Compound	Case	Method	Remark	Bader charge of the attacked Ti [e]	Bader charge of the leaving O [e]	Bader charge of the molecule's Cl [e]	Bader charge of the transferred H [e]
glassy SrTiO3	reaction Ti-O + HCl → Ti-Cl + H-O of one molecule with one Ti-O bond, at one 1.78 Å bond picked for a low product, with the attacked Ti bonded to 4 O, and the leaving O to 1 Ti and 3 Sr at angles of 91°, 107° and 148° to the bond, in the product	r²SCAN+rVV10	a learned potential made the glass; other bonds change too; the molecule falls apart with no barrier; the attacked bond doesn't fully break	2.15	-1.34	-0.79	0.63